r2SCAN+SOC gives p-type carriers in 10H-SiC (P3m1, #156) a Seebeck coefficient α for a doping density of 1e+18/cm³ at 300 K of 601 μV K⁻¹, a Seebeck coefficient α for a doping density of 1e+19/cm³ at 300 K of 403 μV K⁻¹, a Seebeck coefficient α for a doping density of 1e+20/cm³ at 300 K of 213 μV K⁻¹ and a Seebeck coefficient α for a doping density of 1e+21/cm³ at 300 K of 70 μV K⁻¹.
r2SCAN predicts that BaH2SiP4O14 (P-1) (at 600 K) has a κ_L at 100 nm grain size of 1.9 W/m-K and a heat-capacity-weighted anharmonic linewidth-to-frequency ratio in percent of 5.2.
r2SCAN predicts that intermetallic HfTi3Pd2 (P4mm, #99) has an electron count per formula unit in the interstitial region of 0.20.
r2SCAN+rVV10 predicts that cubic GaSb(111)A on a rhombohedral Sb2TeSe2(0001) substrate has an interface separation energy of 0.46 J m-2 and a closest atomic contact across the interface of 2.88 Å.
r2SCAN+rVV10 gives cesium bismuth neptunium selenide (Cs3Bi3NpSe8) (R-3m, #166) an average volume of cesium atoms by Bader partitioning of 38.2 Å3, an average volume of bismuth atoms by Bader partitioning of 24.0 Å3, an average volume of neptunium atoms by Bader partitioning of 20.6 Å3 and an average volume of selenium atoms by Bader partitioning of 37.0 Å3.
r2SCAN gives Au-197 Moessbauer spectrometry of lanthanum hafnium gold arsenide (LaHfAuAs3) (P21/m, #11) an electric quadrupole splitting at the gold nucleus of 1.51 mm/s, a principal component of the electric field gradient at the gold site of 14.3 ×10²¹ V/m² and an asymmetry parameter η of the Au EFG tensor of 0.00.
r2SCAN+SOC predicts that p-type carriers in Sr2Te3O8 (C2/c, #15) (remark: The holes are so heavy that they may hop rather than move in bands, which the calculation assumes) has a peak τ-scaled power factor σS²/τ at 300 K of 5.0 ×10¹⁰ W/(m K² s), a peak τ-scaled power factor σS²/τ at 600 K of 3.7 ×10¹⁰ W/(m K² s) and a peak τ-scaled power factor σS²/τ at 900 K of 4.0 ×10¹⁰ W/(m K² s).
r2SCAN gives intermetallic PtCuGa4 (P4/mmm, #123) a principal component of the electric field gradient at the platinum site of -0.96 ×10²¹ V/m² and an asymmetry parameter η of the Pt EFG tensor of 0.00.
r2SCAN gives intermetallic NbPtGa (P-6m2, #187) a principal component of the electric field gradient at the platinum site of 14.2 ×10²¹ V/m² and an asymmetry parameter η of the Pt EFG tensor of 0.00.
r2SCAN+rVV10 gives potassium sodium gold antimonide (KNa3Au2Sb2) (Pm, #6) a principal component of the electric field gradient at the gold site of -42.4 ×10²¹ V/m² and an asymmetry parameter η of the Au EFG tensor of 0.49.
r2SCAN predicts that palladium gold phosphide (Pd5AuP2) (Immm, #71) has a principal component of the electric field gradient at the gold site of 12.7 ×10²¹ V/m², an asymmetry parameter η of the Au EFG tensor of 0.01, a magnitude of C_Q(Au) of 168 MHz and a highest ν_NQR(Au) of 84.2 MHz.
r2SCAN+SOC predicts that lanthanum iron aluminum germanide (La3FeAl3Ge2) (P-62m, #189) has an orbital moment μ_L of La for spins parallel to the c axis of -0.008 Bohr magnetons, an orbital moment μ_L of Fe for spins parallel to the c axis of 0.069 Bohr magnetons and a Fe orbital magnetic moment (spin quantization axis along a) of 0.051 Bohr magnetons.
r2SCAN gives CaCo2In5 (Immm) a formation enthalpy of -0.07 eV/atom.
r2SCAN gives RbGeIO6 (P312, #149) a per-axis rms displacement of Rb atoms from equilibrium at 0 K of 0.052 Å, a per-axis rms displacement of Ge atoms from equilibrium at 0 K of 0.036 Å, a per-axis rms displacement of I atoms from equilibrium at 0 K of 0.030 Å and a per-axis rms displacement of O atoms from equilibrium at 0 K of 0.055 Å.
r2SCAN+SOC gives intermetallic La2Fe2In (Immm, #71) an orbital moment μ_L of Fe for spins parallel to the c axis of 0.050 Bohr magnetons and a Fe orbital magnetic moment (spin quantization axis along [1 −0.08 0]) of 0.050 Bohr magnetons.
r2SCAN+U predicts that MoO(SO4) (P-1, #2) (at 300 kelvin) has a lattice contribution to the thermal conductivity parallel to a of 6.1 W/m-K, a lattice contribution to the b-axis thermal conductivity of 5.9 W/m-K and a κ_L along c of 6.6 W/m-K.